Within DFT-r2SCAN, a Ga atom (bonded to 4 O; 3.37 Å from the defect) at interstitial H (charge -1; as a hydroxyl; nearest metals Ga at 2.4 Å, Zn at 2.5 Å, Zn at 2.7 Å, Ga at 3.2 Å and Ga at 3.2 Å) in amorphous Ga-Zn oxide (Ga:Zn = 2:1) (remark: such values missed their lab check; a learned potential made the glass; metals trap two of the electrons) is found to have a NQCC C_Q for Ga-71 of 9.8 MHz and a quadrupolar asymmetry of 0.51.
A Ga atom (bonded to 4 O; 3.20 Å from the defect) at interstitial H (charge +1; as a hydroxyl; nearest metals Ga at 2.4 Å, Zn at 2.6 Å, Ga at 3.2 Å, Zn at 3.4 Å and Zn at 3.6 Å) in amorphous Ga-Zn oxide (Ga:Zn = 1:1) was studied in DFT-r2SCAN (remark: such values missed their lab check; a learned potential made the glass; includes a lasting rearrangement of the glass; the sign means little, as η is near 1), where its NQCC C_Q for Ga-71 equals -9.2 MHz and its quadrupolar asymmetry equals 0.97.
Within HSE06 on r2SCAN geometries, a Ga atom (bonded to 5 O at 1.87 to 2.07 Å) in amorphous ternary oxide containing gallium and zinc in a mole ratio of 5 to 1 (defect-free quenched configuration #4) (remark: such values missed their lab check; a learned potential made the glass) is found to have a NQCC C_Q for Ga-71 of -21.4 MHz.
Within DFT-r2SCAN, a Ga atom (bonded to 5 O; to 4 O without the defect; 3.85 Å from the defect) at an O vacancy (charge +2; the missing O was bonded to 2 In and 2 Ga; nearest metals Ga at 1.7 Å, Ga at 2.2 Å, In at 2.5 Å, In at 2.9 Å and Ga at 3.1 Å) in amorphous ternary oxide containing indium and gallium in a mole ratio of 1 to 5 (remark: such values missed their lab check; a learned potential made the glass; includes a lasting rearrangement of the glass; the sign means little, as η is near 1) is found to have a NQCC C_Q for Ga-71 of 24.4 MHz and a quadrupolar asymmetry of 0.98.
Within LAK on r2SCAN geometries, a Ga atom (bonded to 5 O; 3.75 Å from the defect) at interstitial H (charge -1; as H on metal; nearest metals Zn at 1.7 Å, Ga at 2.0 Å, In at 2.2 Å, In at 2.3 Å and Zn at 2.9 Å) in amorphous In-Ga-Zn oxide (In:Ga:Zn = 2:3:1) (remark: such values missed their lab check; a learned potential made the glass; usually not the lowest form at this charge) is found to have a NQCC C_Q for Ga-71 of 10.6 MHz.
Within HSE06 on r2SCAN geometries, a Ga atom (bonded to 5 O; to 4 O without the defect; 3.90 Å from the defect) at an O vacancy holding one H (charge +1; as H on metal; the missing O was bonded to 2 Ga and 1 Zn; nearest metals Ga at 1.8 Å, Zn at 2.0 Å, Ga at 2.8 Å, Zn at 3.3 Å and Ga at 3.5 Å) in amorphous indium gallium zinc oxide with an atomic ratio of In:Ga:Zn = 1:3:2 (remark: such values missed their lab check; a learned potential made the glass; includes a lasting rearrangement of the glass) is found to have a NQCC C_Q for Ga-71 of -13.8 MHz.
Within HSE06 on r2SCAN geometries, a Ga atom (bonded to 4 O at 1.83 to 1.88 Å) (the lower in coupling of 2 such) in amorphous In-Ga oxide (In:Ga = 1:2) (defect-free, quenched sample 5) (remark: such values missed their lab check; a learned potential made the glass) is found to have a NQCC C_Q for Ga-71 of -16.7 MHz.
Within LAK on r2SCAN geometries, a Ga atom (bonded to 5 O; 3.47 Å from the defect) at interstitial H (charge -1; as a hydroxyl; nearest metals Ga at 2.5 Å, Ga at 2.5 Å, Ga at 2.7 Å, Ga at 2.9 Å and Ga at 3.1 Å) in amorphous Ga2O3 (remark: such values missed their lab check; a learned potential made the glass; metals trap two of the electrons) is found to have a NQCC C_Q for Ga-71 of 27.6 MHz.
A Ga atom (bonded to 4 O at 1.80 to 1.89 Å) (the lower in coupling of 2 such) in amorphous ternary oxide containing gallium and zinc in a mole ratio of 1 to 5 (defect-free quenched configuration #3) was studied in HSE06 on r2SCAN geometries (remark: such values missed their lab check; a learned potential made the glass), where its NQCC C_Q for Ga-71 equals -15.3 MHz.
A Ga atom (bonded to 5 O at 1.88 to 2.06 Å) in amorphous indium gallium zinc oxide with an atomic ratio of In:Ga:Zn = 3:1:1 (defect-free quenched configuration #5) was studied in DFT-r2SCAN (remark: such values missed their lab check; a learned potential made the glass), where its NQCC C_Q for Ga-71 equals -12.5 MHz and its quadrupolar asymmetry equals 0.53.
Within DFT-r2SCAN, a Ga atom (bonded to 6 O; 3.64 Å from the defect) at an O vacancy holding two H (charge 0; as two H on metals; the missing O was bonded to 2 In and 2 Ga; nearest metals In at 1.9 Å, Ga at 2.1 Å, In at 2.1 Å, Ga at 2.9 Å and Ga at 3.4 Å) in amorphous ternary oxide containing indium and gallium in a mole ratio of 2 to 1 (remark: such values missed their lab check; a learned potential made the glass; includes a lasting rearrangement of the glass) is found to have a NQCC C_Q for Ga-71 of 23.8 MHz and a quadrupolar asymmetry of 0.44.
Within HSE06 on r2SCAN geometries, a Ga atom (bonded to 4 O at 1.81 to 1.88 Å) (the higher in coupling of 2 such) in amorphous indium gallium zinc oxide with an atomic ratio of In:Ga:Zn = 3:2:1 (defect-free quenched configuration #4) (remark: such values missed their lab check; a learned potential made the glass) is found to have a NQCC C_Q for Ga-71 of 13.1 MHz.
Within LAK on r2SCAN geometries, a Ga atom (bonded to 4 O; 3.89 Å from the defect) at an O vacancy with one H 2.4 Å away (charge -1; as H on metal; the missing O was bonded to 3 Ga; the metals nearest to the vacant site are Ga at 1.4 Å, Zn at 2.0 Å, Ga at 2.3 Å, Zn at 3.0 Å and Ga at 3.2 Å) in amorphous In-Ga-Zn oxide (In:Ga:Zn = 1:2:1) (remark: such values missed their lab check; a learned potential made the glass; metals trap two of the electrons, and in HSE06 such forms are almost never as stable as charge +1; the sign means little, as η is near 1) is found to have a NQCC C_Q for Ga-71 of 15.3 MHz.
Within LAK on r2SCAN geometries, a Ga atom (bonded to 5 O; 3.53 Å from the defect) at interstitial H (charge +1; as a hydroxyl; nearest metals Ga at 2.4 Å, Zn at 2.5 Å, In at 2.6 Å, In at 2.8 Å and Zn at 3.4 Å) in amorphous indium gallium zinc oxide with an atomic ratio of In:Ga:Zn = 1:4:1 (remark: such values missed their lab check; a learned potential made the glass) is found to have a NQCC C_Q for Ga-71 of 8.7 MHz.
Within DFT-r2SCAN, a Ga atom (bonded to 4 O; to 5 O without the defect; 1.84 Å from the defect) at an O vacancy (charge +2; the missing O was bonded to 1 In and 2 Ga; nearest metals Ga at 1.8 Å, In at 1.9 Å, Ga at 2.9 Å, Ga at 3.2 Å and In at 3.7 Å) in amorphous In-Ga oxide (In:Ga = 1:1) (remark: such values missed their lab check; a learned potential made the glass) is found to have a NQCC C_Q for Ga-71 of 21.6 MHz and a quadrupolar asymmetry of 0.39.